{"formula": "CsTlGe2I6", "sg": "R3", "xc": "hybrid DFT (HSE06)", "calculated band gap [eV]": 1.37}
{"formula": "Li2SeCl6", "sg": "C2", "xc": "r²SCAN+rVV10", "calculated band gap [eV]": 2.91}
{"formula": "RbBiOSe", "sg": "P4/nmm", "xc": "hybrid DFT (HSE06)", "calculated band gap [eV]": 1.34}
{"formula": "Cs2HfF6", "sg": "Fm-3m", "xc": "hybrid DFT (HSE06)", "calculated band gap [eV]": 9.48}